DFT results

TiN (space group Fm-3m), Cl migration by the interstitial mechanism, at rest Cl takes a site of N and pushes that atom out; RPBE + harmonic transition-state theory on rescaled r²SCAN geometries and vibrations (remark: not checked against measurements; the small cell strains the interstitial, raising its energy; the small cell strains the saddle, raising its energy; most of the impurity would be trapped at vacancies, so a measured diffusivity would be lower); log10 diffusivity (m²/s, T = 100 °C): -42.3; log10 diffusivity (m²/s, T = 400 °C): -26.8; log10 diffusivity (m²/s, T = 800 °C): -19.7; diffusion E<sub>a</sub> (local Arrhenius slope, 400 °C): 2.57 eV; log10 of the diffusion pre-exponential factor D<sub>0</sub> (m²/s) at 400 °C: -7.6
orthorhombic Ni<sub>2</sub>Si (dinickel silicide) (space group No. 62), C<sub>i</sub> migration, in the fastest direction, along [010]; PBEsol + harmonic transition-state theory on rescaled r²SCAN geometries and vibrations (remark: not checked against measurements); log10 diffusivity (m²/s, T = 100 °C): -17.5; log10 diffusivity (m²/s, T = 400 °C): -12.5; log10 diffusivity (m²/s, T = 800 °C): -10.1; diffusion E<sub>a</sub> (local Arrhenius slope, 400 °C): 0.84 eV; log10 of the diffusion pre-exponential factor D<sub>0</sub> (m²/s) at 400 °C: -6.2
cubic IrAl (space group No. 221), O<sub>i</sub> migration; r²SCAN + harmonic transition-state theory (remark: not checked against measurements; the real crystal is probably full of vacancies, unlike this ideal one; most of the impurity would be trapped at vacancies, so a measured diffusivity would be lower); log10 diffusivity (m²/s, T = 100 °C): -10.0; log10 diffusivity (m²/s, T = 400 °C): -8.7; log10 diffusivity (m²/s, T = 800 °C): -8.0; diffusion E<sub>a</sub> (local Arrhenius slope, 400 °C): 0.22 eV; log10 of the diffusion pre-exponential factor D<sub>0</sub> (m²/s) at 400 °C: -7.0
Ir (space group Fm-3m), N migration by the interstitial mechanism; r²SCAN + harmonic transition-state theory (remark: this method missed its lab check on diffusivities); log10 diffusivity (m²/s, T = 100 °C): -36.6; log10 diffusivity (m²/s, T = 400 °C): -23.1; log10 diffusivity (m²/s, T = 800 °C): -16.7; diffusion E<sub>a</sub> (local Arrhenius slope, 400 °C): 2.26 eV; log10 of the diffusion pre-exponential factor D<sub>0</sub> (m²/s) at 400 °C: -6.1
cubic Cu (copper) (space group No. 225), S<sub>i</sub> migration; r²SCAN + harmonic transition-state theory (remark: not checked against measurements; the small cell strains the saddle, raising its energy; most of the impurity would be trapped at vacancies, so a measured diffusivity would be lower); log10 diffusivity (m²/s, T = 100 °C): -14.6; log10 diffusivity (m²/s, T = 400 °C): -10.8; log10 diffusivity (m²/s, T = 800 °C): -9.0; diffusion E<sub>a</sub> (local Arrhenius slope, 400 °C): 0.63 eV; log10 of the diffusion pre-exponential factor D<sub>0</sub> (m²/s) at 400 °C: -6.1
tetragonal Ru<sub>2</sub>Al<sub>3</sub> (space group No. 139), F<sub>i</sub> migration, in the fastest direction, within the (001) plane; r²SCAN+rVV10 + harmonic transition-state theory on rescaled r²SCAN geometries and vibrations (remark: not checked against measurements; the barrier differs much at the rougher settings that chose the path; most of the impurity would be trapped at vacancies, so a measured diffusivity would be lower); log10 diffusivity (m²/s, T = 100 °C): -15.5; log10 diffusivity (m²/s, T = 400 °C): -11.9; log10 diffusivity (m²/s, T = 800 °C): -10.2; diffusion E<sub>a</sub> (local Arrhenius slope, 400 °C): 0.60 eV; log10 of the diffusion pre-exponential factor D<sub>0</sub> (m²/s) at 400 °C: -7.4
Zr (space group P63/mmc), N migration by the interstitial mechanism, in the fastest direction, nearly isotropic; r²SCAN+rVV10 + harmonic transition-state theory on rescaled r²SCAN geometries and vibrations (remark: the same calculation in r2SCAN missed its lab check on diffusivities); log10 diffusivity (m²/s, T = 100 °C): -39.8; log10 diffusivity (m²/s, T = 400 °C): -24.7; log10 diffusivity (m²/s, T = 800 °C): -17.7; diffusion E<sub>a</sub> (local Arrhenius slope, 400 °C): 2.50 eV; log10 of the diffusion pre-exponential factor D<sub>0</sub> (m²/s) at 400 °C: -6.0
WC (space group P-6m2), H migration by the interstitial mechanism, no tunneling, in the slowest direction, within the (001) plane; r²SCAN + harmonic transition-state theory (remark: not checked against measurements); log10 diffusivity (m²/s, T = 100 °C): -25.5; log10 diffusivity (m²/s, T = 400 °C): -16.7; log10 diffusivity (m²/s, T = 800 °C): -12.7; diffusion E<sub>a</sub> (local Arrhenius slope, 400 °C): 1.46 eV; log10 of the diffusion pre-exponential factor D<sub>0</sub> (m²/s) at 400 °C: -5.8
cubic Al<sub>3</sub>Sc (scandium trialuminide) (space group No. 221), O<sub>i</sub> migration; RPBE + harmonic transition-state theory on rescaled r²SCAN geometries and vibrations (remark: not checked against measurements); log10 diffusivity (m²/s, T = 100 °C): -12.9; log10 diffusivity (m²/s, T = 400 °C): -10.0; log10 diffusivity (m²/s, T = 800 °C): -8.6; diffusion E<sub>a</sub> (local Arrhenius slope, 400 °C): 0.48 eV; log10 of the diffusion pre-exponential factor D<sub>0</sub> (m²/s) at 400 °C: -6.4
V (space group Im-3m), O migration by the interstitial mechanism; r²SCAN + harmonic transition-state theory (remark: this method missed its lab check on diffusivities; run without spin, though r2SCAN would give the crystal moments); log10 diffusivity (m²/s, T = 100 °C): -24.2; log10 diffusivity (m²/s, T = 400 °C): -16.4; log10 diffusivity (m²/s, T = 800 °C): -12.8; diffusion E<sub>a</sub> (local Arrhenius slope, 400 °C): 1.30 eV; log10 of the diffusion pre-exponential factor D<sub>0</sub> (m²/s) at 400 °C: -6.7
orthorhombic TiSi<sub>2</sub> (titanium disilicide) (space group No. 70), N<sub>i</sub> migration, with a the shortest axis and c the longest, in the fastest direction, along [010]; PBEsol + harmonic transition-state theory on rescaled r²SCAN geometries and vibrations (remark: not checked against measurements); log10 diffusivity (m²/s, T = 100 °C): -17.6; log10 diffusivity (m²/s, T = 400 °C): -12.5; log10 diffusivity (m²/s, T = 800 °C): -10.1; diffusion E<sub>a</sub> (local Arrhenius slope, 400 °C): 0.85 eV; log10 of the diffusion pre-exponential factor D<sub>0</sub> (m²/s) at 400 °C: -6.1
hexagonal Ti (titanium) (space group No. 194), O<sub>i</sub> migration, in the slowest direction, nearly isotropic; RPBE + harmonic transition-state theory on rescaled r²SCAN geometries and vibrations (remark: the same calculation in r2SCAN missed its lab check on diffusivities); log10 diffusivity (m²/s, T = 100 °C): -32.1; log10 diffusivity (m²/s, T = 400 °C): -20.5; log10 diffusivity (m²/s, T = 800 °C): -15.1; diffusion E<sub>a</sub> (local Arrhenius slope, 400 °C): 1.92 eV; log10 of the diffusion pre-exponential factor D<sub>0</sub> (m²/s) at 400 °C: -6.1
ZrN (space group Fm-3m), Cl migration by the interstitial mechanism, at rest Cl takes a site of N and pushes that atom out; RPBE + harmonic transition-state theory on rescaled r²SCAN geometries and vibrations (remark: not checked against measurements; the small cell strains the interstitial, raising its energy; the small cell strains the saddle, raising its energy; most of the impurity would be trapped at vacancies, so a measured diffusivity would be lower); log10 diffusivity (m²/s, T = 100 °C): -33.6; log10 diffusivity (m²/s, T = 400 °C): -21.8; log10 diffusivity (m²/s, T = 800 °C): -16.3; diffusion E<sub>a</sub> (local Arrhenius slope, 400 °C): 1.96 eV; log10 of the diffusion pre-exponential factor D<sub>0</sub> (m²/s) at 400 °C: -7.1
additional C atom in a-Ru<sub>50</sub>Ta<sub>50</sub>, mean over cells, no tunneling; RPBE + harmonic transition-state theory on rescaled r²SCAN geometries and vibrations (remark: not checked against measurements; for H in metallic glasses such barriers are mostly above the measured ones; a learned potential made the glass; may be off by several orders of magnitude); log₁₀[D(25 °C)/(m²/s)]: -36.7; log₁₀[D(100 °C)/(m²/s)]: -30.6; log₁₀[D(400 °C)/(m²/s)]: -19.9
hexagonal MoC (molybdenum monocarbide) (space group No. 187), H<sub>i</sub> migration, no tunneling, in the slowest direction, within the (001) plane; PBEsol + harmonic transition-state theory on rescaled r²SCAN geometries and vibrations (remark: not checked against measurements; the barrier along one axis is at rougher settings; one hop wasn't confirmed by a DFT saddle, so a barrier may be higher); log10 diffusivity (m²/s, T = 100 °C): -22.3; log10 diffusivity (m²/s, T = 400 °C): -15.0; log10 diffusivity (m²/s, T = 800 °C): -11.6; diffusion E<sub>a</sub> (local Arrhenius slope, 400 °C): 1.22 eV; log10 of the diffusion pre-exponential factor D<sub>0</sub> (m²/s) at 400 °C: -5.8
cubic Mo<sub>3</sub>Si (trimolybdenum silicide) (space group No. 223), F<sub>i</sub> migration; r²SCAN + harmonic transition-state theory (remark: not checked against measurements; most of the impurity would be trapped at vacancies, so a measured diffusivity would be lower); log10 diffusivity (m²/s, T = 100 °C): -12.0; log10 diffusivity (m²/s, T = 400 °C): -9.7; log10 diffusivity (m²/s, T = 800 °C): -8.7; diffusion E<sub>a</sub> (local Arrhenius slope, 400 °C): 0.37 eV; log10 of the diffusion pre-exponential factor D<sub>0</sub> (m²/s) at 400 °C: -7.0
additional F atom in a-Ti<sub>35</sub>Al<sub>15</sub>N<sub>50</sub>, mean over cells, no tunneling; RPBE + harmonic transition-state theory on rescaled r²SCAN geometries and vibrations (remark: not checked against measurements; the glass itself settled at a saddle, which makes this unsure; a most stable site has a host atom moved to another place, and a lower one may have been missed; for H in metallic glasses such barriers are mostly above the measured ones; a learned potential made the glass; may be off by several orders of magnitude); log₁₀[D(25 °C)/(m²/s)]: -50.4; log₁₀[D(100 °C)/(m²/s)]: -41.6; log₁₀[D(400 °C)/(m²/s)]: -26.0
cubic Pd (palladium) (space group No. 225), C<sub>i</sub> migration; RPBE + harmonic transition-state theory on rescaled r²SCAN geometries and vibrations (remark: the same calculation in r2SCAN missed its lab check on diffusivities; run without spin, though r2SCAN would give the crystal moments); log10 diffusivity (m²/s, T = 100 °C): -22.0; log10 diffusivity (m²/s, T = 400 °C): -14.9; log10 diffusivity (m²/s, T = 800 °C): -11.7; diffusion E<sub>a</sub> (local Arrhenius slope, 400 °C): 1.16 eV; log10 of the diffusion pre-exponential factor D<sub>0</sub> (m²/s) at 400 °C: -6.2
hexagonal TaN (tantalum nitride) (space group No. 189), F<sub>i</sub> migration, on the way F takes a site of N and pushes that atom out, in the fastest direction, along [001]; RPBE + harmonic transition-state theory on rescaled r²SCAN geometries and vibrations (remark: not checked against measurements; a lower path may have been missed); log10 diffusivity (m²/s, T = 100 °C): -60.7; log10 diffusivity (m²/s, T = 400 °C): -36.2; log10 diffusivity (m²/s, T = 800 °C): -24.9; diffusion E<sub>a</sub> (local Arrhenius slope, 400 °C): 4.06 eV; log10 of the diffusion pre-exponential factor D<sub>0</sub> (m²/s) at 400 °C: -5.8
cubic TaC (tantalum carbide) (space group No. 225), H<sub>i</sub> migration, no tunneling; r²SCAN + harmonic transition-state theory (remark: not checked against measurements; most of the impurity would be trapped at vacancies, so a measured diffusivity would be lower); log10 diffusivity (m²/s, T = 100 °C): -11.4; log10 diffusivity (m²/s, T = 400 °C): -9.2; log10 diffusivity (m²/s, T = 800 °C): -8.1; diffusion E<sub>a</sub> (local Arrhenius slope, 400 °C): 0.37 eV; log10 of the diffusion pre-exponential factor D<sub>0</sub> (m²/s) at 400 °C: -6.4
orthorhombic RhSi (rhodium silicide) (space group No. 62), O<sub>i</sub> migration, in the slowest direction, along [100]; r²SCAN+rVV10 + harmonic transition-state theory on rescaled r²SCAN geometries and vibrations (remark: not checked against measurements; rough, as the barrier is comparable to kT); log10 diffusivity (m²/s, T = 100 °C): -25.7; log10 diffusivity (m²/s, T = 400 °C): -16.9; log10 diffusivity (m²/s, T = 800 °C): -12.9; diffusion E<sub>a</sub> (local Arrhenius slope, 400 °C): 1.45 eV; log10 of the diffusion pre-exponential factor D<sub>0</sub> (m²/s) at 400 °C: -6.0
additional O atom in a-Ta<sub>2</sub>N, mean over cells, no tunneling; r²SCAN + harmonic transition-state theory (remark: not checked against measurements; the glass itself settled at a site, which makes this unsure; a most stable site has a host atom moved to another place, and a lower one may have been missed; for H in metallic glasses such barriers are mostly above the measured ones; a learned potential made the glass; may be off by several orders of magnitude); log₁₀[D(25 °C)/(m²/s)]: -42.4; log₁₀[D(100 °C)/(m²/s)]: -35.2; log₁₀[D(400 °C)/(m²/s)]: -22.5
additional H atom in a-Ir<sub>45</sub>Ta<sub>55</sub>, mean over cells, no tunneling; r²SCAN + harmonic transition-state theory (remark: this method missed its lab check on diffusion barriers; for H in metallic glasses such barriers are mostly above the measured ones; a learned potential made the glass; may be off by several orders of magnitude); log₁₀[D(25 °C)/(m²/s)]: -23.1; log₁₀[D(100 °C)/(m²/s)]: -19.8; log₁₀[D(400 °C)/(m²/s)]: -13.8
tetragonal CuAl<sub>2</sub> (copper dialuminide) (space group No. 140), S<sub>i</sub> migration, in the fastest direction, along [001]; RPBE + harmonic transition-state theory on rescaled r²SCAN geometries and vibrations (remark: not checked against measurements; most of the impurity would be trapped at vacancies, so a measured diffusivity would be lower); log10 diffusivity (m²/s, T = 100 °C): -19.2; log10 diffusivity (m²/s, T = 400 °C): -13.3; log10 diffusivity (m²/s, T = 800 °C): -10.5; diffusion E<sub>a</sub> (local Arrhenius slope, 400 °C): 0.99 eV; log10 of the diffusion pre-exponential factor D<sub>0</sub> (m²/s) at 400 °C: -5.9